compound & space group & case & functional & result \\
\hline
HfK₂PbTe₄ & P2/m & under 1.5 GPa & HSE06 hybrid DFT & maximum distance from Hf to its first-shell neighbors 2.944 angstrom; ΔV/V$_{0}$ -4.643 % \\
HZO & #31 & +3% axial strain in the [100] direction & r2SCAN meta-GGA & maximum distance from Hf to its first-shell neighbors 2.641 angstrom; strain averaged over the two transverse directions -0.679 % \\
cotunnite hafnium oxide & - & (001) biaxial strain, ε = -2.4% & r2SCAN meta-GGA & maximum distance from Hf to its first-shell neighbors 2.525 angstrom; lattice strain perpendicular to the (001) planes 2.011 % \\
HfZr$_{2}$N & #5 & +0.5% axial strain in the [100] direction & r2SCAN meta-GGA & maximum distance from Hf to its first-shell neighbors 2.242 angstrom; strain averaged over the two transverse directions -0.148 % \\
Hf$_{2}$AlSi$_{2}$ & #71 & (010) biaxial strain, ε = +0.8% & r2SCAN meta-GGA & maximum distance from Hf to its first-shell neighbors 3.436 angstrom; lattice strain perpendicular to the (010) planes -0.783 % \\
HfIrCu & #63 & (010) biaxial strain, ε = -0.75% & r2SCAN meta-GGA & maximum distance from Hf to its first-shell neighbors 3.332 angstrom; lattice strain perpendicular to the (010) planes 0.876 % \\
Hf$_{3}$S$_{4}$Te$_{2}$ & #12 & (100) biaxial strain, ε = -1% & rVV10 & maximum distance from Hf to its first-shell neighbors 2.884 angstrom; lattice strain perpendicular to the (100) planes 1.103 % \\
MgHfAg$_{4}$ & #65 & pressurized to 3 GPa & r2SCAN meta-GGA & maximum distance from Hf to its first-shell neighbors 2.952 angstrom; ΔV/V$_{0}$ -2.596 % \\
HfMoGe & #62 & +1.5% axial strain in the [010] direction & r2SCAN meta-GGA & maximum distance from Hf to its first-shell neighbors 3.145 angstrom; strain averaged over the two transverse directions -0.508 % \\